Formula; Space group; System; Theory; Remark; Result; experimental value
orthorhombic Nb11Ta; No. 65; external pressure of 9 GPa; DFT (r2SCAN); doubtful: the k-mesh, or the interpolation on it, may be too coarse; "cell length a 4.628 Å; lattice parameter b 13.72 Å; shortest Nb–neighbor distance in the first coordination shell 2.791 Å; longest Nb bond length in the first coordination shell 2.834 Å"; -
trigonal CaMn2Sb2; No. 164; (0001) in-plane biaxial strain of +3%, no out-of-plane cell relaxation; PET-OMat-S (machine-learned potential); "not the ground state; doubtful: it relaxed to a cell whose proportions differ from the given one's by over 8%"; "E_strain 12.68 meV/atom; mean in-plane stress (negative in compression) 2.392 GPa"; -
orthorhombic MgAuSn2; No. 63; -; DFT-LDA; doubtful: it includes the strain energy of another functional's geometry; heat of formation -0.21 eV atom⁻¹; -
MgZr4InC2; P-6m2; -; PET-OMat-S (machine-learned potential); -; "c44 34.25 GPa; νH 0.255; isotropic aggregate VP 5.331 km s⁻¹; transverse elastic wave velocity in the polycrystal 3.056 km s⁻¹; Debye temperature derived from elastic moduli 380.2 K"; -
CoPd2; Cmcm; spins parallel; DFT (r2SCAN); -; net spin moment 0.92 μB/atom; -
tetragonal K2TeF2Cl4; No. 139; -; hybrid DFT (HSE06); -; V/N 26.9 A^3/atom; -
tetragonal Cu3GeO4; No. 121; -; hybrid DFT (HSE06); doubtful; calculated VBM–CBM gap 0.48 eV; -
trigonal KFeO6Br; No. 149; external pressure of 5 GPa; DFT (PBEsol); -; net spin moment 0.22 μB/atom; -
tetragonal Hf5Ag3; No. 123; -; N12; -; density of states N(E) averaged over approximately EF ± 0.2 eV 0.662 states/eV per atom; -
Hf6InGaN; P3m1; -; DFT (r2SCAN); -; heat of formation -0.59 eV atom⁻¹; -
trigonal ZrMo2CrN4; No. 156; -; DFT (r2SCAN); doubtful: two programs disagree under PBEsol; "unit-cell edge length c 11.09 Å; average nearest-neighbor distance at the 6-coordinate Zr site 2.302 Å"; -
orthorhombic PtAgCuAl; No. 47; (001) in-plane biaxial strain of +0.8%; DFT-LDA; -; calculated VBM–CBM gap 0.00 eV; -
orthorhombic Hf3Ti2In3; No. 71; [001], [100] shear strain component = +2.4%; DFT (r2SCAN); -; "mean nearest-neighbour distance 2.957 Å; shortest Hf–neighbor distance in the first coordination shell 2.993 Å; longest Hf bond length in the first coordination shell 3.241 Å"; -
tetragonal Mg2GeO4; No. 139; external pressure of 16 GPa; hybrid DFT (HSE06); -; calculated VBM–CBM gap 5.09 eV; Mg2GeO4 (spinel, Fd-3m): optical gap 5.1 eV (film, spectroscopic ellipsometry)
tetragonal LaMnPtGe2; No. 119; (001) in-plane biaxial strain of -3%; hybrid DFT (HSE06); -; net spin moment 0.00 μB/atom; -
tetragonal YNbO4; No. 115; -; WC; -; orientationally averaged effective hole mass (harmonic average) 1.371 m_0; -
hexagonal TaCu3; No. 194; -; SevenNet-0 (machine-learned potential); -; heat of formation 0.11 eV atom⁻¹; -
tetragonal Mn3FePdNi3; No. 99; -; DFT (PBEsol); -; "density of states N(E) averaged over approximately EF ± 0.2 eV 0.751 states/eV per atom; spin polarization ratio near the Fermi energy -55.98 %; largest atomic spin magnetic moment 3.596 Bohr magnetons"; -
cubic WSi; No. 198; +3% [111] uniaxial strain; DFT (r2SCAN); -; V/N 14.6 A^3/atom; -
Ga3In3As4Sb2; P3m1; -; DFT (PBEsol); -; V/N 27.5 A^3/atom; -
rhombohedral AgCu3Al3; No. 160; -; SevenNet-l3i5 (machine-learned potential); -; "c44 36.38 GPa; νH 0.374; isotropic aggregate VP 5.171 km s⁻¹; transverse elastic wave velocity in the polycrystal 2.322 km s⁻¹; Debye temperature derived from elastic moduli 321.1 K"; -
A15 Nb3Ge; -; -; SG4; -; heat of formation -0.37 eV atom⁻¹; -
orthorhombic Y3Cu4Ge4; No. 71; -1.5% [001] uniaxial strain; hybrid DFT (HSE06); -; "E_strain 2.478 meV/atom; σ (uniaxial, tension positive) -3.082 GPa"; -
Mg5MnPt6; Immm; -; hybrid DFT (HSE06); not the ground state; heat of formation -0.96 eV atom⁻¹; -